compound, space group, case, theory, mean atomic volume [A^3/atom]
Cd3S2Se, P-3m1, -, MACE-MPA-0 (machine-learned potential), 21.8
Te3MoO12, R-3, -, PBE, 12.8
NiFeSr3O6, No. 167, -, PBE+U, 13.3
Al3Ga4As7, No. 8, "Cm chemical order, 48% hetero-pairs", r²SCAN, 22.8